Calculated properties

Calculations on monoclinic RbZnBrCl<sub>2</sub> (space group #11) with r2SCAN+rVV10 yield a distance to the next valence band of 0.00 eV.
With r2SCAN+rVV10, we obtain for tetragonal strontium hexafluoroaurate (space group #115) a distance to the next valence band of 0.00 eV.
With r2SCAN+rVV10, we obtain for rhombohedral AlBr<sub>3</sub>·6H<sub>2</sub>O (space group #167) a distance to the next valence band of 0.10 eV.
With r2SCAN+rVV10, we obtain for triclinic Li<sub>2</sub>HgGa<sub>2</sub>Cl<sub>6</sub> (space group #2) a distance to the next valence band of 0.91 eV.
Calculations on RbIn5Br6 (space group C2/m) with r2SCAN+rVV10 yield a distance to the next valence band of 0.60 eV.
Calculations on monoclinic (N<sub>2</sub>H<sub>5</sub>)(BF<sub>4</sub>) (space group #15) with r2SCAN+rVV10 yield a distance to the next valence band of 0.00 eV.
With r2SCAN+rVV10, we obtain for K2CdI2F2 (space group I4/mmm) a distance to the next valence band of 0.00 eV.
With r2SCAN, we obtain for LaTiNbO6 (space group P-31c) a distance to the next valence band of 0.01 eV.